First-principles data

DFT (r2SCAN) run on Hf replacing Zn, plus added H, near the interface of an amorphous Al₂O₃ layer on amorphous InGaZn₄O₇, 2.3 Å into the a-InGaZn₄O₇ from interface 1 (remark: one site in one model; one charge is only metastable; the glass itself may hold the carrier; the same calculation in HSE06 missed its lab check) finished: transition level above valence band of amorphous InGaZn4O7 (+3/+1) = 1.42 eV